Simulation summary

At the DFT-r2SCAN level, an O atom (bonded to 2 Ga and 1 Zn; 3.06 Å from the defect) at interstitial H (charge -1; as H on metal; nearest metals Zn at 1.7 Å, Zn at 1.7 Å, In at 2.6 Å, Ga at 3.3 Å and Zn at 3.3 Å) in glassy InGaZnO4 (remark: such values missed their lab check; a learned potential made the glass; usually not the lowest form at this charge) shows a quadrupole coupling C_Q of ¹⁷O of 5.02 MHz and a field-gradient asymmetry η of 0.72.